Computed values

When the (Ba_Hf + C_O) complex in monoclinic HfO2 (charge +1, spin 1/2, on the O site with 3 Hf at a mean 2.08 Å, about C1 symmetry, nucleus: C with 2 O at 1.40 to 1.42 Å and 2 Hf at 2.37 to 2.46 Å, part of the defect and with the most spin) is calculated with r2SCAN on HSE06 geometries (remark: this charge is never the stable one), the net spin on the atom (in its Voronoi cell) is 0.623 electrons.